{"formula": "α-quartz SiO2(10-10) with 7.6 vicinal silanols per nm²", "case": "etch step (*O)2SiF2 + H2O(g) → (*O)SiF2(OH) + *OH (H2O breaking the Si-O back bond; once the site has reacted with 1 HF), 1.31 nm² cell", "xc": "transition-state theory on HSE06-D3(BJ)//r2SCAN+rVV10 with a CCSD(T) cluster correction", "remark": "r2SCAN+rVV10 missed its lab check on barriers; a higher saddle may lie on the way", "log10 of the rate of crossing the barrier in s⁻¹ (from the gas at 1 Torr, per free site, 25 °C)": -12.0, "log10 of the rate of crossing the barrier in s⁻¹ (from the gas at 1 Torr, per free site, 250 °C)": -6.3, "log10 of the rate of crossing the barrier in s⁻¹ (from the gas at 1 Torr, per free site, 600 °C)": -3.1, "log10 of the rate constant of crossing the barrier in s⁻¹ (from the adsorbed state, 25 °C)": -11.6, "log10 of the rate constant of crossing the barrier in s⁻¹ (from the adsorbed state, 250 °C)": -1.6, "log10 of the rate constant of crossing the barrier in s⁻¹ (from the adsorbed state, 600 °C)": 3.7}
{"formula": "(100) silicon with a 2×1 dimer reconstruction and every dimer atom singly H-terminated", "case": "etch step (*Si)2(*SiH)SiI + HI(g) → (*Si)(*SiH)SiI2 + *SiH (HI breaking the Si-Si back bond), 1.18 nm² surface cell", "xc": "transition-state theory on rev-vdW-DF2//r2SCAN+rVV10", "remark": "r2SCAN+rVV10 missed its lab check on barriers; a lower path may exist", "log10 of the rate of crossing the barrier in s⁻¹ (from the gas at 1 Torr, per free site, 25 °C)": -17.6, "log10 of the rate of crossing the barrier in s⁻¹ (from the gas at 1 Torr, per free site, 250 °C)": -8.8, "log10 of the rate of crossing the barrier in s⁻¹ (from the gas at 1 Torr, per free site, 600 °C)": -4.1, "log10 of the rate constant of crossing the barrier in s⁻¹ (from the adsorbed state, 25 °C)": -11.1, "log10 of the rate constant of crossing the barrier in s⁻¹ (from the adsorbed state, 250 °C)": -1.1}
{"formula": "SH/H-terminated Ge(100)-(2×1), one of each per dimer, with all SH groups on the same side of the dimer row", "case": "reaction S-H* + AlMe3 → S-AlMe2* + CH4 (first ligand exchange), 1.28 nm² surface cell", "xc": "transition-state theory on ωB97M-V//r2SCAN+rVV10", "remark": "r2SCAN+rVV10 missed its lab check on barriers", "log10 of the rate of crossing the barrier in s⁻¹ (from the gas at 1 Torr, per free site, 100 °C)": -0.1, "log10 of the rate of crossing the barrier in s⁻¹ (from the gas at 1 Torr, per free site, 200 °C)": -0.3, "log10 of the rate of crossing the barrier in s⁻¹ (from the gas at 1 Torr, per free site, 300 °C)": -0.3, "log10 of the rate of crossing the barrier in s⁻¹ (from the gas at 1 Torr, per free site, 400 °C)": -0.3, "log10 of the rate constant of crossing the barrier in s⁻¹ (from the adsorbed state, 100 °C)": 3.2, "log10 of the rate constant of crossing the barrier in s⁻¹ (from the adsorbed state, 200 °C)": 5.2}